Calculated properties

At the HSE06 ΔSCF on r2SCAN+rVV10 geometries level, an F atom (bonded to B) of intact adsorbed BF3 on clean MgO(100) (coverage 0.71 × 10¹⁴ cm⁻²) (remark: its lab check passed, but had no case like this) shows a core-level F 1s binding energy (from the vacuum level of the adsorbate-free surface, calibrated to one measured line) of 690.72 eV.

At the DD-r2SCAN level, a defect pair of an interstitial lithium atom and a substitutional magnesium impurity at the silicon site (Li_i–Mg_Si) in α-quartz O2Si [P3_221, No. 154] (ground-state configuration in each charge state) (remark: the spin is unsure; not checked against measurements) shows a transition level above valence band (+1/0) of 2.93 eV, a pressure coefficient of the transition level's height above the valence band (+1/0) of 26 meV/GPa and a pressure coefficient of the transition level's depth below the conduction band (+1/0) of 103 meV/GPa.

At the r2SCAN+rVV10 level, 4H-SiC(11-20), clean before adsorbing 14.9 Cl nm⁻² (cell area 1.07 nm²) (remark: a rebuilt layer, which a real surface needn't reach) shows a mean Bader charge (added Cl bonded to 1 Si) of -0.76 e and a mean Cl-Si bond length (added Cl bonded to 1 Si) of 2.033 Å.

According to r2SCAN+rVV10, an O atom (bonded to 2 Si of the surface; one of 2 alike) of reacted RuO4 (split into O2Ru (on Si) and 2 × O (on Si)) on Si(100)-(2×1) with the dangling bond of every dimer atom saturated by one F (coverage 0.85 × 10¹⁴ cm⁻²) (remark: other products may be lower) has a bond length O-Si (to the surface) of 1.64 Å and a height above the adsorbate-free surface's top heavy atom of -0.9 Å.

At the B3LYP-D4/C-PCM level, the second intermediate in the aqueous cleavage of the Si-O bond of Si(OSiH3)3-OH (a cluster model of SiO2) by water (helped by H2PO4⁻) (3 further explicit waters, etchant at 1 mol/L, associative path; at this point: adduct) shows a Si-O distance (bond to the leaving group) of 1.697 Å.

At the r2SCAN-D4/SMD//B3LYP-D4 level, the aqueous cleavage of the Si-O bond of Si(OH)3-OAs(OH)2 (a cluster model of arsenic-doped oxide) by HF with HCl (associative mechanism, 3 additional explicit waters, preformed etchant complex at 1 mol/L) (remark: this method missed its lab check) shows a Gibbs energy barrier at 25 °C (largest rise from the reactants or any minimum reached first) of 41.0 kJ/mol and a log10 of the Eyring rate per bond in s⁻¹ (25 °C, 1 mol/L of preassociated etchant) of 5.6.

According to HSE, a defect pair of a substitutional yttrium impurity at the aluminum site and a substitutional yttrium impurity at the aluminum site (YAl–YAl) in AlN (charge -1, spin 1/2, about Cs symmetry, nucleus: Al with 4 N at 1.87 to 1.90 Å, 5.33 Å from the atom with the most spin) has a quadrupole coupling eQVzz/h of ²⁷Al of 2.41 MHz, a field-gradient asymmetry η of 0.58, a net spin on the atom (in its Voronoi cell) of 0.009 electrons, a net s spin on the atom (in its PAW sphere) of 0.003 electrons, a net p spin on the atom (in its PAW sphere) of 0.003 electrons and a net d spin on the atom (in its PAW sphere) of 0.001 electrons.

At the PBEsol on r2SCAN geometries level, amorphous Ru37Ta37N26 with one added Bi atom (largest-void insertion with ionic relaxation, mean of the per-site values) (remark: not checked against measurements; a learned potential made the glass) shows a solution energy (against bulk Bi) of 2.23 eV.

According to r²SCAN, an O atom (bonded to 2 Ga and 1 Zn; 3.57 Å from the defect) at interstitial H (charge -1; as H on metal; nearest metals Zn at 1.6 Å, Zn at 1.8 Å, Zn at 2.6 Å, Ga at 2.9 Å and Ga at 3.4 Å) in amorphous In-Ga-Zn oxide (In:Ga:Zn = 1:3:6) (remark: not checked against measurements; a learned potential made the glass; usually not the lowest form at this charge; includes a lasting rearrangement of the glass; without the cell's charged background, about 0.2 eV higher per unit of positive charge; with the core hole its sign may differ) has an initial-state O 1s binding-energy shift (relative to its element's mean in the defect-free film) of -0.02 eV and an initial-state O 1s binding-energy shift (relative to the same atom without the defect) of 0.09 eV.

According to r²SCAN, a Zn atom (bonded to 4 O; 3.98 Å from the defect) at an O vacancy (charge +2; the missing O was bonded to 4 Zn; nearest metals Zn at 2.0 Å, Zn at 2.1 Å, Zn at 2.3 Å, Zn at 2.5 Å and Zn at 3.5 Å) in amorphous In-Zn-O with In:Zn = 1:2 (remark: not checked against measurements; a learned potential made the glass; includes a lasting rearrangement of the glass; without the cell's charged background, about 0.2 eV higher per unit of positive charge; with the core hole its sign may differ) has an initial-state Zn 1s binding-energy shift (relative to its element's mean in the defect-free film) of -0.26 eV and an initial-state Zn 1s binding-energy shift (relative to the same atom without the defect) of -0.04 eV.

According to LAK on r2SCAN geometries, an O atom (bonded to 3 Ga and 1 Zn; 3.07 Å from the defect) at an O vacancy holding one H (charge -1; as H on metal; the missing O was bonded to 2 Ga; nearest metals Ga at 1.9 Å, Ga at 2.3 Å, Zn at 2.6 Å, Ga at 2.9 Å and Zn at 3.0 Å) in amorphous In-Ga-Zn-O (In:Ga:Zn = 1:4:1) (remark: such values missed their lab check; a learned potential made the glass; metals trap two of the electrons, and in HSE06 such forms are almost never as stable as charge +1) has a quadrupole coupling C_Q of ¹⁷O of -1.41 MHz.

According to r²SCAN, an O atom (bonded to 1 In, 1 Ga and 2 Zn; 2.79 Å from the defect) at an O vacancy holding one H (charge -1; as H on metal; the missing O was bonded to 1 In, 1 Ga and 1 Zn; nearest metals Zn at 1.7 Å, In at 2.0 Å, Ga at 2.6 Å, Ga at 3.4 Å and Ga at 3.6 Å) in amorphous InGaZnO4 generated with a cooling rate of 3 K/ps (remark: such values missed their lab check; a learned potential made the glass; metals trap two of the electrons, and in HSE06 such forms are almost never as stable as charge +1) has a quadrupole coupling C_Q of ¹⁷O of 1.61 MHz and a field-gradient asymmetry η of 0.74.